Calculated properties

Q: What does r2SCAN give for MgO (Fm-3m, cubic) (fully relaxed (111)[11-2] shear deformation)?
A: The distance between the Mg-O neighbours that the load stretches most (at 0% shear strain) is 2.098 Å, the distance between the Mg-O neighbours that the load stretches most (at 1.4% shear strain) is 2.105 Å, the distance between the Mg-O neighbours that the load stretches most (at 3.5% shear strain) is 2.118 Å, the distance between the Mg-O neighbours that the load stretches most (at 7% shear strain) is 2.141 Å, the distance between the Mg-O neighbours that the load stretches most (at 10.5% shear strain) is 2.166 Å and the distance between the Mg-O neighbours that the load stretches most (at 14% shear strain) is 2.194 Å.